Calculated properties

rVV10 predicts that a two-dimensional (2D) nanosheet of Ti₂SiAsTe₂ (P-4m2) (2-layer slab) (remark: doubtful) has a work function of 4.84 eV.